| crystal | symmetry | system | functional | intrinsic resistivity at 300 K [uOhm cm] |
|---|---|---|---|---|
| RhAuCu4 | F-43m | - | r²SCAN | 7 |
| Zr₂Nb₂CB₃ | Cmmm | - | PBEsol | 8 |
| Ru₃Ni₂Al₅ | P2/m | - | r²SCAN | 6 |
| Ca₂IrB | R3m | - | PBEsol | 19 |
| HfZrN2 | P-3m1 | - | PBEsol | 14 |
| Zr₂CTe | P6₃/mmc | - | PBEsol | 15 |
| TiMo₂B₄ | Immm | - | PBEsol | 12 |
| BaNiSi₂ | R3m | - | r²SCAN | 41 |
| Zr₆Ge₂Al | P6̄2m | - | r²SCAN | 97 |
| IrPt | P4/mmm | - | PBEsol | 8 |
| AlB₂ | P6/mmm | - | r²SCAN | 4 |
| YPdAs | P6̄m2 | - | r²SCAN | 40 |
| NbWMoSi₆ | Fmm2 | - | PBEsol | 19 |
| Hf2NbSi | P4/mmm | - | r²SCAN | 36 |
| NbHfB2 | Amm2 | on the lattice of NbWB2 | r²SCAN | 10 |
| LaPd₂Au | R3̄m | - | PBEsol | 20 |
| Mg5Ti3 | I4/mmm | - | PBEsol | 63 |
| HfNb₃CN₂ | Imm2 | - | PBEsol | 35 |
| WNbMoAl | P4mm | on the lattice of TiNbMoAl | PBEsol | 74 |
| CaCu5-type SrPt₅ | - | - | PBEsol | 16 |
| ScPdGe | P-62m | - | r²SCAN | 50 |
| Pd4AgAl5 | P4/mmm | - | r²SCAN | 9 |
| La2Si2Te | R-3m | on the lattice of La2Ge2Te | PBEsol | 54 |
| V6CN2 | P312 | - | r²SCAN | 29 |